First-principles data

When CsLiSnO₃ (P2₁/m, monoclinic) is calculated with r2SCAN, the me*[010] is 0.36 m₀, the effective electron mass at 3° to the a* axis is 0.43 m₀ and the electron effective mass in a direction tilted 3 degrees from the c axis is 0.54 m₀.
We ran r2SCAN+rVV10 on Hf₂ZrS₆ (C2/m, monoclinic) and found that its me*[010] is 0.37 m₀, its electron mass 27° off the ab-plane normal is 0.51 m₀ and its electron effective mass at 5° from [101̄] is 0.88 m₀.
We ran r2SCAN+rVV10 on PbCe₂Cl₂ (P3̄m1, trigonal) and found that its in-plane (ab) electron effective mass is 4.2 m₀ and its conduction-band effective mass along c is 2.8 m₀.
We ran r2SCAN+rVV10 on Cs₂IrCl₄F₂ (C2/m, monoclinic) and found that its effective electron mass at 5° to the a direction is 10 m₀ and its me*[010] is 24 m₀.
We ran r2SCAN on Ba6Si2O (P21/c) and found that its electron effective mass at 23° from [101] is 0.56 m₀, its me*[010] is 0.76 m₀ and its electron effective mass at 13° from [101̄] is 1.2 m₀.
When NiTeO₄ (P2₁/c, monoclinic) is calculated with r2SCAN+U, the electron effective mass in a direction tilted 3 degrees from the c axis is 0.38 m₀, the effective electron mass at 3° to the a* axis is 0.42 m₀ and the me*[010] is 0.49 m₀.
We ran r2SCAN+U+rVV10 on Cs₆ZnFeO₅ (Cm, monoclinic) and found that its me*[010] is 0.43 m₀, its electron effective mass at 3° from [101] is 0.44 m₀ and its electron effective mass at 2° from [101̄] is 0.58 m₀.
We ran r2SCAN on Sr2LaCu2GaO7 (Ima2) and found that its conduction-band effective mass along c is 0.65 m₀, its me*[010] is 0.66 m₀ and its effective electron mass in the a direction is 26 m₀.